First-principles data

| crystal | symmetry | system | functional | result |
|---|---|---|---|---|
| Pd6AgAl2 | Fmmm, orthorhombic | keeping the Pd6CuAl2 lattice | HSE | density of states within about 0.2 eV of the Fermi level 0.250 states/eV per atom |
| HgSbAs | R3m, rhombohedral | - | rev-vdW-DF2 | energy of formation 0.1 eV per atom |